- (-201) twin interface in beta-Ga2O3: r²SCAN (remark: from thin grains and few k-points, so it can be tenths of an eV off) highest occupied level vs. bulk VBM 0.09 eV, lowest unoccupied state energy referenced to the bulk conduction-band minimum -0.02 eV
- Σ7 (111) twist grain boundary in rock-salt MgO: r²SCAN (remark: from thin grains and few k-points, so it can be tenths of an eV off; the two grains' band edges are offset, which narrows the gap) highest occupied level vs. bulk VBM 0.02 eV, lowest unoccupied state energy referenced to the bulk conduction-band minimum -0.06 eV
- Σ43 (335)[1-10] symmetric tilt grain boundary in diamond-cubic C: GGA-PBEsol (remark: from thin grains and few k-points, so it can be tenths of an eV off) highest occupied level vs. bulk VBM -0.26 eV, lowest unoccupied state energy referenced to the bulk conduction-band minimum -0.30 eV
- (-211) twin boundary in m-HfO2: GGA-PBEsol (remark: from thin grains and few k-points, so it can be tenths of an eV off; the two grains' band edges are offset, which narrows the gap) highest occupied level vs. bulk VBM 0.17 eV, lowest unoccupied state energy referenced to the bulk conduction-band minimum 0.19 eV